{"compound": "W₈Nb", "system": "(100) film, about 10 Å thick, with Mo for the outermost W", "method": "vdW-DF-C09", "E_vac − EF [eV]": 3.6}
{"compound": "Ni₂CaP₄", "space_group": "Fddd", "system": "(010) slab, 6.9 Å film", "method": "r2SCAN meta-GGA", "E_vac − EF [eV]": 3.9}